Crystal, Space group, Functional, Result
VFe, I4/mcm, PBEsol, ρ_calc 7.51 g/cm3; energy relative to the most stable decomposition products 226 meV atom⁻¹; density of states at the Fermi level 1.14 per eV per atom
HfCrP, Pnma, r2SCAN, ρ_calc 9.75 g/cm3; energy relative to the most stable decomposition products 11 meV atom⁻¹; cohesive energy Ec 5.36 eV/atom; density of states at the Fermi level 0.25 per eV per atom
WMo2N6, P3m1, r2SCAN, ρ_calc 8.96 g/cm3; energy relative to the most stable decomposition products 78 meV atom⁻¹; cohesive energy Ec 5.72 eV/atom
Sr2MoOS3, P21, r2SCAN, ρ_calc 4.25 g/cm3; energy relative to the most stable decomposition products 95 meV atom⁻¹; cohesive energy Ec 4.99 eV/atom